First-principles data

With r2SCAN+rVV10, we obtain for Pd_2 on bare Si(100)-p(2×2) featuring buckled surface dimers, no passivation (lowest-energy isomer identified, without surface reaction) (remark: this method missed its lab check; an atom lies within the surface; this method wrongly makes the bulk metal magnetic) a formation energy per atom relative to the bulk metal of 0.10 eV.